LiF [Fm-3m], at 5 GPa / GLLB-SC / electron effective mass m* 0.94 m0
hexagonal ordered Na0.5Li0.5S [P6_3/mmc] / r²SCAN / electron effective mass m* 0.44 m0
rhombohedral ScSbSe2Te [R3m] / PBE+D3(BJ) / electron effective mass m* 0.54 m0
rhombohedral ordered AlSe0.5S0.5 [R3m] / DFT-LDA / electron effective mass m* 0.42 m0
tetragonal KSc2TaO6 [P4mm] / GGA-PBE (remark: doubtful) / electron effective mass m* 0.98 m0
tetragonal ZnGeO2 [P4mm], keeping the SnGeO2 lattice / rev-vdW-DF2 / electron effective mass m* 0.63 m0
cubic KSrIn3P4 [P-43m] / GGA-PBE / electron effective mass m* 0.07 m0
orthorhombic Ga2B3N4P [Imm2], keeping the Al2B3N4P lattice / r²SCAN / electron effective mass m* 0.42 m0
tetragonal MgPb3O4 [I4mm], +2.25% biaxial (001) strain at constant perpendicular cell length / rev-vdW-DF2 / electron effective mass m* 0.56 m0
orthorhombic CdZn2Te3 [Imm2] / GGA-PBE / electron effective mass m* 0.07 m0
SnSi2GeS8 [P2] / GGA-PBEsol (remark: doubtful) / electron effective mass m* 0.51 m0
tetragonal ordered Hf0.75Zr0.25O2 [I-42m] / r²SCAN+SOC / electron effective mass m* 0.92 m0
hexagonal silica [P6_322], +0.75% equibiaxial strain in (11-20) / PBE+D3 / electron effective mass m* 0.56 m0 [experiment: SiO2 (amorphous): electron mass 0.5 m_e (film, tunnelling effective mass, thermally grown thin oxide, Fowler-Nordheim tunnelling)]
rhombohedral CaZn3O4 [R3m], uniaxial strain ε = -3.6% along [11-20] / GGA-PBEsol / electron effective mass m* 0.25 m0
orthorhombic Al4GeSiS10 [Pmn2_1], +0.8% equibiaxial strain in (001) / GGA-PBE / electron effective mass m* 0.35 m0
monoclinic KRbY2Cd2As4 [Cm], +3% equibiaxial strain in (001) / GGA-PBE / electron effective mass m* 0.35 m0